Computed values

At the TASK level, H interstitial near the m-ZrO₂(001)/a-SiO₂ interface (0.9 Å from interface 1 in a-SiO₂, bonded to 1 O for q = +1 and to 1 Si for q = -1) (remark: one site in one model; a metastable level in HSE06; the H stays a proton, with its electrons on the stack's own atoms; its depth differs with its charge; the same calculation in HSE06 missed its lab check) shows a defect level (+1/0) measured from the valence band edge of monoclinic ZrO₂ of 4.77 eV.